formula; symmetry; case; theory; remark; energy of formation [eV]
C5Si4Sn; P3m1; neutral native C interstitial, relative to the pure elements, supercell of 30 atoms; PBEsol; -; 5.3
HfZrMoN3; P3m1; neutral N vacancy (site 1 of 6), 48-atom cell, from the pure elements; LDA; -; 4.2
SSeZr; Imma; neutral Se vacancy, relative to the pure elements, supercell of 24 atoms; PBE; -; 2.4
Ti2CN; R-3m; neutral N-on-C antisite, 28-atom cell, from the pure elements; rSCAN; doubtful: it includes the strain energy of another functional's geometry; -1.8